Calculated properties

| Formula | Case | Functional | Bader charge on the reacting Cu atom in the transition state [e] | Bader charge on the reacting C atom in the transition state [e] | Bader charge on the reacting H atom in the transition state [e] |
|---|---|---|---|---|---|
| clean Cu(111) surface | reaction SiMe2(nBu)(NMe2) → C8H20NSi* + H* (by C-H scission; SiMe2(nBu)(NMe2) = butyl(dimethylamino)dimethylsilane), 1.48 nm² of surface per supercell | r2SCAN+rVV10 | 0.17 | -0.97 | -0.10 |